Within r²SCAN, an O atom (neighbours Zn at 1.88 Å (which has 4 O), Zn at 1.88 Å (3 O), Zn at 1.88 Å (4 O); 3.33 Å from the defect) at an O vacancy (charge +1; the missing O was bonded to 1 Ga and 3 Zn; nearest metals Zn at 1.6 Å, Zn at 1.7 Å, Zn at 2.4 Å, Ga at 3.1 Å and Ga at 3.3 Å) in amorphous Ga-Zn-O with Ga:Zn = 1:1 (remark: a learned potential made the glass; this form is never the stable one in HSE06) is found to have a s-projected atomic spin population (PAW sphere) of 0.005 electrons and a spin-up minus spin-down p occupancy of the atom's PAW sphere of 0.047 electrons. Within r2SCAN+rVV10, an N atom (bonded to 2 C and Zr; one of 2 alike) of intact adsorbed ZrCp(NMe2)3 on O-precovered Ru(0001) (0.25 ML, hcp sites, 2×2) (at a coverage of 0.99/nm²) is found to have a r(N-C) of 1.45 Å, a r(N-Zr) of 2.10 Å and a height above the topmost non-hydrogen atom of the adsorbate-free surface of 3.7 Å. An In atom (bonded to 5 O; 3.47 Å from the defect) at an O vacancy holding one H (charge -1; as H on metal; the missing O was bonded to 3 In; nearest metals In at 2.0 Å, In at 2.6 Å, In at 2.9 Å, Zn at 3.1 Å and In at 3.6 Å) in low-density non-crystalline InGaZnO4 (mass density 4.75 g/cm³) was studied in HSE06 on r2SCAN geometries (remark: such values missed their lab check, which had only other elements; a learned potential made the glass; metals trap two of the electrons, and in HSE06 such forms are almost never as stable as charge +1), where its indium-115 quadrupolar coupling C_Q equals 259 MHz. Al(C2H5)2Cp adsorbed on Al-terminated RuAl(100) was studied in RPBE//rev-vdW-DF2 (remark: the same calculation in rev-vdW-DF2 missed its lab check), where its formation energy (against Al(C2H5)2Cp(g)) equals -0.21 eV and its E_f [reference phases: Al(s), CH4(g), H2(g)] equals 9.54 eV. Within rev-vdW-DF2//r2SCAN+rVV10, the ligand transfer F* + Zn(CH3)2 → CH3* + ZnF(CH3), which hands CH3 to a top Al atom (originally bonded to 3 O and 3 F) on F-terminated α-Al2O3(0001) (15.3 F/nm²) (lateral cell area of 1.37 nm²) (remark: r2SCAN+rVV10 missed its lab check on barriers; a surface atom is also pulled from its site) is found to have a barrier height measured from the adsorbed state of 1.76 eV, an apparent activation barrier relative to the separated reactants of 1.52 eV and a reverse activation barrier relative to the adsorbed products of 0.38 eV. Bis(ethylbenzene)molybdenum adsorbed on a full inhibitor layer of acetylacetone (enol) (bound by Hacac + NH2* → C5H7O2* + NH3; 3.4 per nm²) on amorphous Si3N4 with surface densities of 4.3 NH2 and 4.3 NH per nm² (lateral cell area: 1.16 nm²) was studied in transition-state theory on r2SCAN+rVV10 (remark: not checked against measurements; one patch of a glass that a learned potential made; the slab has a lower form; with estimated vibrations), where its activation energy of non-dissociative desorption at 250 °C (Arrhenius) equals 0.74 eV, its log10(A_des / s⁻¹) for molecular desorption at 250 °C equals 18.4, its log10 of the first-order rate constant for molecular desorption in s⁻¹ at 150 °C equals 9.7, its log10 of the first-order rate constant for molecular desorption in s⁻¹ at 250 °C equals 11.4 and its log10 of the first-order rate constant for molecular desorption in s⁻¹ at 350 °C equals 12.5. the gas-phase reaction VPh4 → VPh3 + Ph was studied in a collision-limit estimate on ωB97M(2)//PBE0-D3(BJ) (remark: not checked against measurements), where its upper limit of log10 k∞ (k∞ in s⁻¹) at 200 °C equals -12.0, its upper limit of log10 k∞ (k∞ in s⁻¹) at 300 °C equals -6.4 and its upper limit of log10 k∞ (k∞ in s⁻¹) at 400 °C equals -2.6. The reaction Si4H10(g) → Si2H5* + Si2H5* (dissociative adsorption) at the two atoms of one dimer (bare Si and bare Si) on otherwise H-saturated Si(001)(2×1) (2.36 nm² slab cell) was studied in transition-state theory on r2SCAN+rVV10 (remark: this method missed its lab check on barriers; a lower path may exist), where its log₁₀ of the rate of crossing the barrier from the gas, per free site, in s⁻¹, at p = 1 Torr and T = 400 °C equals -1.0, its log₁₀ of the rate of crossing the barrier from the gas, per free site, in s⁻¹, at p = 1 Torr and T = 600 °C equals -0.6, its log₁₀ of the rate of crossing the barrier from the gas, per free site, in s⁻¹, at p = 1 Torr and T = 800 °C equals -0.3, its log₁₀ of the rate of crossing the barrier from the gas, per free site, in s⁻¹, at p = 1 Torr and T = 1000 °C equals 0.0, its base-10 logarithm of the rate constant (s⁻¹) at 400 °C, with the adsorbed state as the initial state equals 7.1 and its base-10 logarithm of the rate constant (s⁻¹) at 600 °C, with the adsorbed state as the initial state equals 8.7. Within PBEsol, polar o-ZrO2 co-doped on the cation sublattice with La (6.25%) and Ta (6.25%) ((001) thin film under 0% biaxial strain, one quasirandom Zr28La2Ta2O64 supercell) (remark: not checked against measurements) is found to have an a of 5.276 Å, a lattice constant b of 5.086 Å and a c-axis lattice constant of 5.104 Å. Within HISS, an O vacancy near the interface of SiO2 on the polar faces of 4H-SiC (3.1 Å into the amorphous SiO2 from interface 1, the Si face, (0001), of 4H-SiC against SiO2, total charge 0, reaction: Si-Si + H2O → Si-OH + H-Si) (remark: one path at one site in one model; a route with other bond changes is lower; not checked against measurements) is found to have a forward reaction barrier of 3.38 eV and a reverse activation energy of 4.32 eV. Within HSE06-D3(BJ) on r2SCAN+rVV10 geometries, a single HCl molecule on a suspended graphene membrane with one hydrogen-passivated pore (ten atoms of two fused rings removed, 8 edge sites, one H per site) (remark: r2SCAN+rVV10 missed its lab check on the few such cases measured) is found to have an energy of physisorption (negative if energetically favourable) of -0.231 eV. Within r2SCAN+rVV10, the reaction Si-O + HBr → Si-Br + H-O of one molecule with one Si-O bond in porous organosilicate glass (SiCOH) with a CH3:Si ratio of 2:3 (Si27C18O45H54 model) (reactant geometry with the molecule by one typical bond, r(Si–O) = 1.62 Å, θ(Si–O–Si) = 141°, CN(attacked Si) = 4 O, CN(leaving O) = 2 Si) (remark: the glass is a bond-switching model) is found to have a partial charge of the attacked silicon from Bader analysis of 3.27 e, a net atomic charge of the leaving O from Bader analysis of -1.64 e, a q_Bader(Br of the molecule) of -0.25 e and a net Bader charge on the transferring H of 0.22 e.